Calculated properties

GeSe2 (P-3m1) by r2SCAN meta-GGA -> electronic density of states near the Fermi level (within about 0.2 eV) 0.168 states/eV per atom, average Fermi velocity 2.968 10⁵ m/s
gallium(III) telluride (Ga2Te3), 2D slab by r2SCAN meta-GGA -> electronic density of states near the Fermi level (within about 0.2 eV) 0.390 states/eV per atom